Calculated properties

[r2SCAN+rVV10] initially bare NiAl(110), after adsorbing 8.7 N per nm², 0.92 nm² cell (remark: a rebuilt layer, which a real surface needn't reach; r2SCAN+rVV10's magnetism here may be an artefact; this coverage is unstable against its neighbours, or a lower structure was missed; this method missed its lab check on level shifts): surface work function = 3.88 eV, work function change relative to the unmodified surface = -1.00 eV
[r2SCAN+rVV10] Hf grown pseudomorphically on the clean MgO(100) surface, 2-layer film: workfunction = 4.21 eV, closest film–substrate contact to O, first film layer = 2.43 Å, size of the outermost atomic layer's Hirshfeld spin moment, per atom = 0.55 μ_B, top-layer εd relative to EF = 1.60 eV
[RPBE on rescaled r2SCAN geometries] RhAl (rhodium aluminide) (Pm-3m, no. 221), unsupported (110) film with a thickness of 1.05 nm, made, thickness of 5 atomic planes (remark: this method missed its lab check on elements' work functions): WF = 4.72 eV
[r2SCAN+rVV10] pseudomorphic Mg on Nb(100), 1 monolayer: workfunction = 3.40 eV, closest film–substrate contact to Nb, first film layer = 3.00 Å, net atomic charge from Bader analysis, per first-layer atom = 1.13 e, size of the outermost atomic layer's Hirshfeld spin moment, per atom = 0.00 μ_B
[r2SCAN+rVV10] clean Mo(110), full inhibitor layer of 1,3-diisopropylimidazol-2-ylidene (bound by IiPr → C9H15N2* + ½ H2), in-plane cell area 1.54 nm², areal density of 2.0 molecules/nm²: work function (WF) = 2.65 eV
[RPBE on rescaled r2SCAN geometries] W (Im-3m), free-standing 2.24 nm thick (110) film, 10 atomic layers (remark: this method missed its lab check on elements' work functions): WF = 4.65 eV
[rev-vdW-DF2] layer of N(CH3)2 adsorbed on the silicon-terminated (021) face of C49-TiSi2 (indexed with a < c < b), periodic surface cell of 1.36 square nanometres (remark: the surface itself rearranges; may be far too high, as forms that rebuild the surface were set aside): electron work function at a surface coverage of 6.6 nm⁻² = 3.02 eV, average Bader charge per adsorbate at a coverage of 6.6 nm⁻² = -0.79 e, electron work function at a surface coverage of 7.4 nm⁻² = 3.07 eV, average Bader charge per adsorbate at a coverage of 7.4 nm⁻² = -0.78 e
[r2SCAN] CoSi2 (Fm-3m), free-standing 1.13 nm thick (110) film, 6 atomic layers (remark: this method missed its lab check on elements' work functions): WF = 4.96 eV
[r2SCAN+rVV10] Ru grown pseudomorphically on the clean TaC(100) surface, 2-layer film: workfunction = 4.63 eV, closest film–substrate contact to C, first film layer = 2.01 Å, net atomic charge from Bader analysis, per first-layer atom = -0.04 e, size of the outermost atomic layer's Hirshfeld spin moment, per atom = 1.35 μ_B, top-layer εd relative to EF = -1.41 eV
[rev-vdW-DF2] an adlayer of atomic N on Si-terminated PtSi(011) (axes b < a < c), 1.58 nm² cell (remark: the surface itself rearranges; at best metastable in rev-vdW-DF2; may be far too high, as forms that rebuild the surface were set aside): electron work function at a surface coverage of 5.7 nm⁻² = 5.81 eV, average Bader charge per adsorbate at a coverage of 5.7 nm⁻² = -1.84 e, electron work function at a surface coverage of 8.2 nm⁻² = 6.32 eV, average Bader charge per adsorbate at a coverage of 8.2 nm⁻² = -1.79 e
[rev-vdW-DF2] an adlayer of HCOO on Pt(111), 1.29 nm² cell (remark: at best metastable in rev-vdW-DF2; a forced packing, past saturation): electron work function at a surface coverage of 10.9 nm⁻² = 7.78 eV, average Bader charge per adsorbate at a coverage of 10.9 nm⁻² = -0.34 e
[r2SCAN+rVV10] clean TiN (100) facet, inhibitor layer of methoxytrimethylsilane (bound by SiMe3(OMe) → SiC4H11O* + ½ H2), in-plane cell area 1.78 nm², areal density of 0.6 molecules/nm² (remark: its electronic state is in doubt; this layer may not form): work function (WF) = 2.79 eV
[r2SCAN+rVV10] one Hf adatom on Stone-Wales-defective free-standing graphene, initial adsorption site, periodic layer of 72 atoms per supercell: adatom-side work function = 3.53 eV
[r2SCAN+rVV10] Ir(111) surface carrying 3.9 adsorbed nitrogen atoms per nm², with no termination before adsorption, in-plane supercell area: 0.76 nm2 (remark: this method missed its lab check on level shifts): surface work function = 5.88 eV, work function change relative to the unmodified surface = 0.23 eV
[rev-vdW-DF2] one gallium atom on an unsupported 1H-NbS2 monolayer with a pair of sulfur vacancies stacked directly above one another in the two faces, initial adsorption site, periodic layer of 46 atoms per supercell: adatom-side work function = 5.82 eV
[rev-vdW-DF2] copper (111) substrate carrying an adsorbed layer of atomic nitrogen, periodic surface cell of 0.9 square nanometres (remark: the surface itself rearranges): electron work function at a surface coverage of 4.4 nm⁻² = 5.12 eV, average Bader charge per adsorbate at a coverage of 4.4 nm⁻² = -1.09 e, electron work function at a surface coverage of 6.7 nm⁻² = 5.21 eV, average Bader charge per adsorbate at a coverage of 6.7 nm⁻² = -1.09 e
[r2SCAN] PtAl (P213, no. 198), unsupported (100) film with a thickness of 1.22 nm, made, 10 atomic planes, top and bottom Al/Pt-terminated and truncated 0.92 Å above the next Al/Pt plane (remark: this method missed its lab check on elements' work functions): WF = 4.50 eV
[PBEsol on rescaled r2SCAN geometries] TaAs (tantalum arsenide) (I41md, no. 109), unsupported (001) film with a thickness of 1.17 nm, made, 8 atomic planes, top and bottom surfaces differ, upper one terminated by Ta (remark: this method missed its lab check on elements' work functions): mean work function φ (upper and lower surfaces) = 4.63 eV
[r2SCAN] Ta (tantalum) (Im-3m, no. 229), unsupported (110) film with a thickness of 1.4 nm, made, thickness of 6 atomic planes (remark: this method missed its lab check on elements' work functions): WF = 4.81 eV
[r2SCAN+rVV10] Sn adatom on free-standing graphene with a F-passivated six-atom pore (one ring missing), one F on each of the 6 rim atoms, initial adsorption site, periodic layer of 72 atoms per supercell: adatom-side work function = 3.89 eV
[rev-vdW-DF2] an adlayer of acac on Si-terminated NiSi2(111), 1.15 nm² cell, acac: acetylacetonate (remark: the surface itself rearranges; a forced packing, past saturation): electron work function at a surface coverage of 6.1 nm⁻² = 4.82 eV, average Bader charge per adsorbate at a coverage of 6.1 nm⁻² = -0.87 e
[rev-vdW-DF2] an adlayer of C2H5 on Al-terminated θ-CuAl2(001), 1.46 nm² cell (remark: the surface itself rearranges): electron work function at a surface coverage of 10.3 nm⁻² = 4.11 eV, average Bader charge per adsorbate at a coverage of 10.3 nm⁻² = -0.69 e
[rev-vdW-DF2] an adlayer of OH on Al-terminated RuAl(100), 1.07 nm² cell (remark: the surface itself rearranges): electron work function at a surface coverage of 9.3 nm⁻² = 4.57 eV, average Bader charge per adsorbate at a coverage of 9.3 nm⁻² = -0.87 e, electron work function at a surface coverage of 11.2 nm⁻² = 4.40 eV, average Bader charge per adsorbate at a coverage of 11.2 nm⁻² = -0.87 e, electron work function at a surface coverage of 13.0 nm⁻² = 3.80 eV, average Bader charge per adsorbate at a coverage of 13.0 nm⁻² = -0.87 e
[RPBE on rescaled r2SCAN geometries] Al (Fm-3m), free-standing 1.27 nm diameter [111] nanowire, 55 atoms per repeat (remark: this method missed its lab check on elements' work functions): WF = 4.10 eV
[r2SCAN+rVV10] pseudomorphic W on Pd(100), 1 monolayer (remark: the slab's magnetism may be an artefact): workfunction = 5.39 eV, closest film–substrate contact to Pd, first film layer = 2.70 Å, net atomic charge from Bader analysis, per first-layer atom = 0.37 e, size of the outermost atomic layer's Hirshfeld spin moment, per atom = 0.00 μ_B, top-layer εd relative to EF = -0.08 eV
[r2SCAN+rVV10] pseudomorphic Pd on Pt(100), 3 monolayers: workfunction = 5.14 eV, closest film–substrate contact to Pt, first film layer = 2.76 Å, net atomic charge from Bader analysis, per first-layer atom = 0.07 e, size of the outermost atomic layer's Hirshfeld spin moment, per atom = 0.28 μ_B, top-layer εd relative to EF = -1.75 eV
[rev-vdW-DF2] atomic nitrogen overlayer on ZrSi2(021) (Si termination, c < a < b), periodic surface cell of 0.92 square nanometres (remark: the surface itself rearranges; lies above a mixture of thinner and denser layers in rev-vdW-DF2): electron work function at a surface coverage of 6.6 nm⁻² = 4.35 eV, average Bader charge per adsorbate at a coverage of 6.6 nm⁻² = -2.08 e, electron work function at a surface coverage of 8.7 nm⁻² = 4.82 eV, average Bader charge per adsorbate at a coverage of 8.7 nm⁻² = -2.02 e, electron work function at a surface coverage of 10.9 nm⁻² = 4.66 eV, average Bader charge per adsorbate at a coverage of 10.9 nm⁻² = -2.04 e
[rev-vdW-DF2] BH adsorbed on Ni(111), periodic surface cell of 0.85 square nanometres: electron work function at a surface coverage of 9.4 nm⁻² = 5.45 eV, average Bader charge per adsorbate at a coverage of 9.4 nm⁻² = 0.12 e, electron work function at a surface coverage of 11.8 nm⁻² = 5.50 eV, average Bader charge per adsorbate at a coverage of 11.8 nm⁻² = 0.08 e, electron work function at a surface coverage of 14.2 nm⁻² = 5.36 eV, average Bader charge per adsorbate at a coverage of 14.2 nm⁻² = 0.14 e
[rev-vdW-DF2] an adlayer of atomic C on Si/Ti-terminated Ti5Si3(0001), 1.44 nm² cell (remark: the program warned about an electronic state): electron work function at a surface coverage of 0.7 nm⁻² = 4.56 eV, average Bader charge per adsorbate at a coverage of 0.7 nm⁻² = -1.90 e
[PBEsol] Co (cobalt) (P63/mmc, no. 194), free-standing [0001] nanowire (d = 0.45 nm), 6 atoms per unit cell (remark: this method missed its lab check on elements' work functions): WF = 4.25 eV
[r2SCAN+rVV10] Ru(0001) surface carrying 15.9 adsorbed oxygen atoms per nm², with no termination before adsorption, in-plane supercell area: 0.76 nm2 (remark: this method missed its lab check on level shifts): surface work function = 6.51 eV, work function change relative to the unmodified surface = 1.43 eV
[rev-vdW-DF2] HCOO adsorbed on Rh(111), periodic surface cell of 1.01 square nanometres: electron work function at a surface coverage of 1.0 nm⁻² = 5.14 eV, average Bader charge per adsorbate at a coverage of 1.0 nm⁻² = -0.52 e, electron work function at a surface coverage of 3.0 nm⁻² = 4.69 eV, average Bader charge per adsorbate at a coverage of 3.0 nm⁻² = -0.51 e, electron work function at a surface coverage of 5.0 nm⁻² = 4.35 eV, average Bader charge per adsorbate at a coverage of 5.0 nm⁻² = -0.50 e